Computed values

PET-MAD-S 1.6 (machine-learned potential) predicts that a (100)-oriented orthorhombic ZnHgF$_4$ surface (Cmmm) (7.0 Å thick film) has a specific surface energy of 0.37 J m-2.

PBEsol predicts that a (100)-oriented monoclinic NiCo$_4$Fe$_2$ surface (C2/m) (5.0 Å thick film) has a specific surface energy of 2.94 J m-2.

PBEsol predicts that a (001)-oriented fcc titanium surface (10.3 Å thick film) (remark: doubtful: it includes the strain energy of another functional's geometry) has a specific surface energy of 1.77 J m-2. Experimentally, Ti (phase not stated) has a mean surface energy of 1.69 J/m² (solid-vapor, at the melting point).

PET-MAD-S 1.6 (machine-learned potential) predicts that a (11-20)-oriented hexagonal LaSr surface (P-6m2) (11.6 Å thick film) has a specific surface energy of 0.55 J m-2.

MACE-MPA-0 (machine-learned potential) predicts that the (101) surface of ThBiSe (P4/nmm) (11.6 Å film) has a specific surface energy of 0.41 J m-2.

PET-OMat-S (machine-learned potential) predicts that a (10-10)-oriented rhombohedral PtNi surface (R-3m) (6.3 Å thick film) has a specific surface energy of 2.10 J m-2.

PBE gives a (11-20)-oriented trigonal AlInPSb surface (P3m1) (6.5 Å thick film) a specific surface energy of 0.49 J m-2.

SevenNet-l3i5 (machine-learned potential) predicts that a (11-20)-oriented trigonal CdMgS$_2$ surface (P3m1) (6.1 Å thick film) has a specific surface energy of 0.45 J m-2.